First-principles data

Crystal & Space group & Case & Theory & Calculated band-gap energy [eV] \\
\hline
Ti2RuO6 & P-421m & no spin & r²SCAN & 0.00 \\
LaYNiS₅ & C2/m, #12 & - & r²SCAN+rVV10 & 0.13 \\
Zr₂S₅ & Cmcm, #63 & - & r²SCAN+rVV10 & 0.92 \\
Ga2NbO5 & P-1 & - & r²SCAN & 0.49 \\
MnIn₂AlO₆ & P6̄m2, #187 & - & HSE & 2.24 \\
GaTi2TaO8 & P2/m & - & r²SCANh & 3.55 \\
YThMn₄Ge₄ & P4/mmm, #123 & - & r²SCAN & 0.00 \\
BaSrGa2Se5 & Pbca & - & r²SCAN+rVV10 & 2.22 \\